compound, symmetry, system, method, result
Zr5CdPb3, P63/mcm, +1% biaxial strain in the (0001) plane, DFT (PBEsol), "near-Fermi-level density of states (DOS, window half-width ≈ 0.4 eV) 0.763 states/eV per atom; strain energy 2.971 meV per atom; average in-plane stress (tensile positive) 2.457 GPa"
Ta3Cu2Al4, C2/m, -, DFT (PBEsol), "near-Fermi-level density of states (DOS, window half-width ≈ 0.2 eV) 0.633 states/eV per atom"